Computed values

* XeF₂ on Ru(0001) with every fcc hollow filled by H, coverage 0.99 per nm², intact: r2SCAN+rVV10 (remark: at best metastable, as a reacted form is lower in r2SCAN+rVV10) net Bader charge of the adsorbate -0.03 e, work function change upon adsorption -0.03 eV
* Si₂H₆* on Br-precovered Mo(110), 3.6 Br nm⁻², 1.12 nm² cell: rev-vdW-DF2 (remark: it may split as it lands) net Bader charge of the adsorbate -0.54 e, adsorption-induced work function change 0.20 eV, highest adsorbate normal-mode frequency (harmonic approximation) 2146 cm-1